Simulation summary

Calculations on Na2S (space group P6_3/mmc, hexagonal) with MACE-MPA-0+D3(BJ) (machine-learned potential) yield an E_form of -1.1 eV/atom. When Na2S (cubic, Fm-3m) is measured, the formation enthalpy is -372 kJ/mol, or -1.29 eV/atom (298 K).
With PET-OMAD-S (machine-learned potential), we obtain for AgZr2 (space group I4/mmm, tetragonal) an E_form of -0.1 eV/atom.
With PET-MAD-S 1.6 (machine-learned potential), we obtain for K2HfWF12 (space group Cmmm, orthorhombic) an E_form of -3.3 eV/atom.
Calculations on WFePtNi (space group P4mm, tetragonal) with PBE yield an E_form of -0.1 eV/atom.
Calculations on Zr3CN (space group R-3, rhombohedral) with SCAN (remark: doubtful: it includes the strain energy of another functional's geometry) yield an E_form of -1.2 eV/atom.
With MACE-MPA-0 (machine-learned potential), we obtain for CoNi2Si6 (space group Immm, orthorhombic) an E_form of -0.4 eV/atom.
With SevenNet-0 (machine-learned potential), we obtain for GaGe (space group I-4m2, tetragonal) an E_form of 0.1 eV/atom.
With PET-OMat-S (machine-learned potential), we obtain for Ta2NbN3 (space group P-62m, hexagonal) an E_form of -1.2 eV/atom.